{"compound": "one additional C atom incorporated in an amorphous W4N matrix", "system": "mean over cells, without zero-point energy", "method": "r²SCAN", "remark": "not checked against measurements; a cell of the glass isn't fully settled; the settled glass's own saddles weren't calculated, which makes the barrier unsure; for H in metallic glasses such barriers are mostly above the measured ones; a learned potential made the glass", "activation energy of permeation (per atom, from diamond) [eV]": 1.57}
{"compound": "initially bare Ru(10-10), after adsorbing 4.4 Br per nm²", "system": "0.92 nm² cell", "method": "RPBE//r²SCAN+rVV10", "remark": "r2SCAN+rVV10 missed its lab check on level shifts; r2SCAN+rVV10's magnetism here may be an artefact", "work function [eV]": 4.94, "change in work function from the unmodified surface [eV]": 0.38}
{"compound": "Co", "space_group": "Fm-3m", "system": "[11-2]-oriented open step edge on the (111) face, unreconstructed, one layer high, from the vicinal (354) surface with terraces 9.8 Å wide, for the Co atom with 11 neighbours within 2.94 Å", "method": "GGA-PBEsol", "outward displacement from the bulk site (normal to the vicinal surface) [Å]": 0.04, "mean change in its bond lengths from the bulk [%]": -0.3, "centre of its occupied d states (relative to the Fermi level) [eV]": -2.27, "atomic magnetic moment [μB]": 1.65}
{"compound": "SiO2/Si(111)", "system": "added F atom (bonded to 1 Si at 1.61 Å; 1.8 Å into the amorphous SiO2 from the interface) at a Si dangling bond (backed by two O and one Si) with added F (charge 0; 1.6 Å into the amorphous SiO2 from the interface) in a stack", "method": "r²SCAN ΔSCF on HSE06 geometries", "remark": "atoms' shifts narrowly missed their lab check; one small model of the interface", "core-level F 1s binding energy (from the valence band maximum of Si, calibrated to one measured line) [eV]": 686.21}
{"compound": "MoOCl4 adsorbed on bare monoclinic ZrO2(-111)", "system": "coverage 0.75 per nm², intact", "method": "HSE06-D3//r²SCAN+rVV10", "remark": "not checked against measurements; partly dissociated, with a bond stretched by over 18%", "adsorption energy (negative if bound) [eV]": -3.43}
{"compound": "a single Al adatom on Ti(0001) under 3% of biaxial compression", "method": "GGA-PBEsol", "remark": "not checked against measurements; the search for paths was incomplete; probably depends on the cell's size; the program warned about an electronic state; the clean slab's structure differs between functionals", "hopping diffusion barrier in the easiest direction [eV]": 0.029}
{"compound": "free-standing Hf0.5Zr0.5O2 slab (parent phase: polar orthorhombic Pca21, orientation: (011), cation layers: 8)", "system": "polar axis c, Hf and Zr in alternate planes, with 1 × (NH2⁻ added on the positive face and H⁺ added on the negative face) per 37 Å² cell", "method": "HSE06 on r²SCAN+rVV10 geometries", "remark": "not checked against measurements; the bare film is only metastable", "energy change from the bare film (per pair of charges put on the faces, taking up NH3, negative if favorable) [eV]": -1.957}
{"compound": "scission of surface-bound RuH2(PF3) into surface-bound RuH2 and PF3 on the Al/Ru termination of RuAl(110)", "method": "harmonic transition-state theory on rev-vdW-DF2", "remark": "this method missed its lab check on barriers; the saddle has no imaginary mode on a rigid slab", "log10 of the backward rate constant in s⁻¹ (300 °C, per site at unit coverages)": 10.8}
{"compound": "Rh(CH2CHCH2)3 on I-precovered Rh(111) (3.8 I/nm²)", "system": "1.57 nm² cell", "method": "RPBE//rev-vdW-DF2", "remark": "the same calculation in rev-vdW-DF2 missed its lab check on clean surfaces", "adsorption energy (negative if bound) [eV]": 0.71}
{"compound": "second intermediate in the aqueous cleavage of the Si-O bond of Si(OSiH3)3-OSiH3 (a cluster model of SiO2) by HF with H3PO4", "system": "3 further explicit waters, etchant at 1 mol/L, its parts already together, associative path; at this point: adduct", "method": "B3LYP-D4/C-PCM", "Si-O distance (bond to the leaving group) [Å]": 1.917, "Si-F distance (new bond) [Å]": 1.692, "angle between the new bond and the bond to the leaving group [degrees]": 177}
{"compound": "SiH3CH3(a) → SiH2CH3(a) + H(a) on Si-terminated TaSi2(10-12) predosed to a coverage of 6.5 I atoms/nm²", "system": "1.53 nm² cell", "method": "harmonic transition-state theory on optB88-vdW//rev-vdW-DF2", "remark": "the same calculation in rev-vdW-DF2 missed its lab check on clean surfaces' barriers; the surface itself rearranges; an adsorbed state may be short-lived; the barrier may be far too high, as the path may not begin at the reactant's lowest pose; the layer rearranges into a higher form than its reference, and a lower one may exist; the search may have missed a lower arrangement of the layer; the barrier may be far too high, as the top wasn't joined to the reactant; getting through the layer probably has a higher barrier; no saddle, as the path falls straight to the products", "log10 of the forward rate constant in s⁻¹ (200 °C)": -5.6, "log10 of the forward rate constant in s⁻¹ (300 °C)": -3.0, "log10 of the forward rate constant in s⁻¹ (400 °C)": -1.1}
{"compound": "hexagonal La2O3", "space_group": "P-3m1", "system": "point defect O_i, net spin 1 μB at charge +1 and 0 μB at charge 0", "method": "HSE", "remark": "one charge is never the lowest (negative U); the host also self-traps holes; such energies were too low in their lab check", "vertical photoionization energy (hole release from charge +1) [eV]": 1.81}
{"compound": "aqueous-phase reaction between H2O and GeF3(NH2) forming NH3 and GeF3(OH)", "system": "undissociated molecules at 1 mol/L in pure water, no explicit solvent", "method": "ωB97M-V/C-PCM//B3LYP-D4", "remark": "checked against only a few measurements", "Gibbs energy of reaction at 25 °C [kJ/mol]": -6.5}
{"compound": "AP-stacked bilayer HfS2 along the sliding path from AbC AcB to AbC BaC", "system": "at -4% biaxial strain, sites lettered from the bottom, anions in capitals", "method": "optB86b-vdW", "remark": "not checked against measurements", "peak interlayer shear stress [MPa]": 259}
{"compound": "an extra Na atom in amorphous Ru80P20", "system": "relaxed from the largest voids, mean over sites", "method": "PBEsol on r²SCAN geometries", "remark": "the same calculation in r2SCAN missed its lab check; a learned potential made the glass; other atoms move most in some hops; single hops understate the barrier to diffusion", "barrier of the easiest single hop [eV]": 2.07}
{"compound": "Ta5N6", "space_group": "P6_3/mcm", "system": "point defect Zr_Ta, the lowest of the inequivalent sites", "method": "PBEsol on r²SCAN geometries", "remark": "not checked against measurements", "solution energy (against bulk Zr and bulk Ta) [eV]": -1.59}